HSE06 hybrid DFT run on CdSrO2 in R-3m, rhombohedral finished: Nv*K* (electrons, HSE06) = 1, smallest principal electron effective mass (HSE06) = 0.29 mₑ, largest principal electron effective mass (HSE06) = 0.31 mₑ, assured electron Fermi-surface complexity factor Nv*K* at the HSE06 level = 1, assured electron density-of-states effective mass (HSE06) = 0.29 mₑ, smallest HSE06-calculated vertical energy difference between the electron band and the next band near the CB edge = 4.26 eV
HSE06 hybrid DFT run on Y4C3 in I-43d, cubic finished: Nv*K* (electrons, HSE06) = 3.1, smallest principal electron effective mass (HSE06) = 0.33 mₑ, largest principal electron effective mass (HSE06) = 0.33 mₑ, smallest HSE06-calculated vertical energy difference between the electron band and the next band near the CB edge = 0.00 eV, assured electron Fermi-surface complexity factor Nv*K* at the HSE06 level = 3.1, assured electron density-of-states effective mass (HSE06) = 0.71 mₑ
HSE06 hybrid DFT run on In2Mg2SeS4 in P-3m1, trigonal finished: Nv*K* (electrons, HSE06) = 0.9, smallest principal electron effective mass (HSE06) = 0.20 mₑ, largest principal electron effective mass (HSE06) = 0.25 mₑ, smallest HSE06-calculated vertical energy difference between the electron band and the next band near the CB edge = 0.72 eV, assured electron Fermi-surface complexity factor Nv*K* at the HSE06 level = 0.9, assured electron density-of-states effective mass (HSE06) = 0.21 mₑ
HSE06 hybrid DFT run on BeLiP in P4/nmm, tetragonal finished: Nv*K* (electrons, HSE06) = 1.5, smallest principal electron effective mass (HSE06) = 0.23 mₑ, largest principal electron effective mass (HSE06) = 1.45 mₑ, smallest HSE06-calculated vertical energy difference between the electron band and the next band near the CB edge = 1.39 eV, assured electron Fermi-surface complexity factor Nv*K* at the HSE06 level = 1.5, assured electron density-of-states effective mass (HSE06) = 0.42 mₑ